Simulation summary

When half-Heusler TiNiSi (+1.2% [001] uniaxial strain) is calculated with TASK, the calculated smallest direct gap is 1.777 eV. We ran DFT-PBEsol on TaMo2 in P-3m1, #164 and found that its elastic constant C13 is 201.1 GPa, its elastic constant C33 is 352.4 GPa, its elastic constant C44 is 122.3 GPa, its Drude plasma energy (mean over directions) is 7.700 eV, its Drude plasma energy (in the basal plane) is 7.572 eV and its Drude plasma energy (along c) is 7.948 eV.